Calculated properties

EV93 run on trigonal HfTi2SnC4 in P3m1 (remark: doubtful) finished: electron band mass = 0.98 m0
GGA-PBEsol run on monoclinic ordered Ge0.5Si0.5SSe in C2 finished: electron band mass = 0.59 m0
HSE run on triclinic ordered AuSn0.75Ge0.25As in P1 (remark: doubtful) finished: electron band mass = 0.14 m0
vdW-DF3-opt2 run on rhombohedral Mg2YBiO6 in R3 finished: electron band mass = 0.47 m0
r²SCAN+D3(BJ)-ATM run on Ag2AlGaSe2Te2 in C2 finished: electron band mass = 0.13 m0
r²SCAN run on monoclinic ordered Mg0.25Cd0.25Zn0.5Se0.25S0.75 in Cm finished: electron band mass = 0.20 m0
BEEF-vdW run on monoclinic ordered TlCl0.4Br0.6 in C2/m (remark: doubtful) finished: electron band mass = 0.39 m0
r²SCAN run on orthorhombic ordered NaVBr2.5Cl0.5 in Amm2 (remark: not the ground state; doubtful) finished: electron band mass = 0.69 m0
GLLB-SC run on Mg2Cd3SSe4 in Imm2 finished: electron band mass = 0.18 m0
r²SCAN run on ScNbO4 in Pnc2 (remark: doubtful) finished: electron band mass = 2.67 m0
WC run on monoclinic Na2Pt2P2SO7 in Cm (remark: doubtful) finished: electron band mass = 1.06 m0
HSE06+D3(BJ) run on orthorhombic Al3VO4Cl4 in Fmm2 (remark: doubtful) finished: electron band mass = 4.57 m0
GGA-PBEsol run on CaAl4As4Se in R3m finished: electron band mass = 0.12 m0
GGA-PBEsol run on AlNbO4 in Cmmm finished: electron band mass = 0.84 m0
MS0 run on rhombohedral Cs3TeO3F3 in R3 finished: electron band mass = 0.75 m0
vdW-DF3-opt1 run on tetragonal ZnSc2ZrN4 in I-4 finished: electron band mass = 4.78 m0
r²SCAN run on hexagonal NaCaP in P-62m finished: electron band mass = 0.31 m0
GGA-PBEsol run on CaAu2SiSTe3 in Cm finished: electron band mass = 0.10 m0
r²SCAN+SOC run on triclinic ordered In0.5Ga0.25Al0.25Sb0.5P0.5 in P1 finished: electron band mass = 0.08 m0
r²SCAN run on K2ThSnS4 in P2/m finished: electron band mass = 0.93 m0
GGA-PBEsol run on tetragonal RbNaCdSnS4 in I-4 finished: electron band mass = 0.28 m0
r²SCAN+D3(BJ)-ATM run on triclinic MgBi4O8 in P-1 finished: electron band mass = 0.66 m0
GGA-PBEsol run on cubic Cs2TlIrCl6 in Fm-3m finished: electron band mass = 0.39 m0
HLE17 run on orthorhombic RbKAgSb in Ama2 finished: electron band mass = 0.28 m0
r²SCAN+D3(BJ)-ATM+SOC run on tetragonal SrGaInS4 in P4/nbm finished: electron band mass = 0.42 m0
GGA-PBEsol run on hexagonal KLuO2 in P63/mmc finished: electron band mass = 0.39 m0
vdW-DF3-opt1 run on Cs3Au2I in P4/mmm finished: electron band mass = 0.35 m0
HSE run on Ga2Al2PSb3 in Fmm2 finished: electron band mass = 0.15 m0
AM05 run on monoclinic BeMg3Te4 in Cm finished: electron band mass = 0.19 m0
r²SCAN+D3(BJ)-ATM run on orthorhombic calcium gallate in Cmcm finished: electron band mass = 0.29 m0
r²SCAN+D3(BJ)+SOC run on triclinic ordered MoSe1.25S0.25Te0.5 in P1 finished: electron band mass = 0.65 m0
GGA-PBEsol run on hexagonal HgPbSSe in P63mc finished: electron band mass = 0.21 m0